Computed values

r2SCAN+rVV10 predicts that GdCBr (C2/m, No. 12) has a crystal density of 6.24 g cm⁻³, a signed distance to the hull of all other phases (positive above) of -24 meV per atom, an E_coh of 5.76 eV/atom and a D(E_F) of 0.28 per eV per atom.
r2SCAN+U predicts that FeAl3O6 (R-3c, No. 167) has a crystal density of 4.32 g cm⁻³.
r2SCAN+rVV10 gives ZrNbSe4 (P2/m) a crystal density of 5.86 g cm⁻³, a signed distance to the hull of all other phases (positive above) of 59 meV per atom, an E_coh of 5.16 eV/atom and a D(E_F) of 0.41 per eV per atom.
r2SCAN+rVV10 gives KZn4P3 (R-3m, No. 166) a crystal density of 4.16 g cm⁻³, a signed distance to the hull of all other phases (positive above) of -3 meV per atom and an E_coh of 2.68 eV/atom.
r2SCAN meta-GGA gives PbNiF6 (R-3, No. 148) a crystal density of 5.90 g cm⁻³, a signed distance to the hull of all other phases (positive above) of -38 meV per atom and an E_coh of 3.76 eV/atom.
r2SCAN+rVV10 gives Na5V3O8 (P1, No. 1) a crystal density of 3.92 g cm⁻³, a signed distance to the hull of all other phases (positive above) of 73 meV per atom and an E_coh of 5.03 eV/atom.
r2SCAN+rVV10 predicts that Ba2HfTiS6 (Cm) has a crystal density of 4.78 g cm⁻³, a signed distance to the hull of all other phases (positive above) of 36 meV per atom and an E_coh of 5.49 eV/atom.
r2SCAN meta-GGA gives Ba2ThHfO6 (C2/m) a crystal density of 7.91 g cm⁻³ and an E_coh of 6.96 eV/atom.
r2SCAN meta-GGA predicts that HfTaN3 (Pnma, No. 62) has a crystal density of 12.74 g cm⁻³, a signed distance to the hull of all other phases (positive above) of 87 meV per atom, an E_coh of 7.20 eV/atom and a D(E_F) of 0.07 per eV per atom.
r2SCAN+U gives VO (vanadium monoxide) (P3m1, No. 156) a crystal density of 5.47 g cm⁻³. As measured, VO (Fm-3m) has a density of 5.6 g/cm³.
r2SCAN+rVV10 gives Zr(HPO3)2 (zirconium phosphite) (P-3, No. 147) a crystal density of 3.08 g cm⁻³, a signed distance to the hull of all other phases (positive above) of -28 meV per atom and an E_coh of 5.50 eV/atom.
r2SCAN meta-GGA gives LiNiO2 (lithium nickel oxide) (C2/m, No. 12) a crystal density of 4.87 g cm⁻³, a signed distance to the hull of all other phases (positive above) of 7 meV per atom and an E_coh of 4.53 eV/atom. Measurements on LiNiO2 (layered, R-3m) find a density of 4.8 g/cm³ (theoretical (crystallographic) density).